First-principles data

- (11-20)-oriented CuPt-ordered GaP0.5As0.5 surface, 8.0-Å-thick slab: HSE06@PBE ionization potential 5.52 eV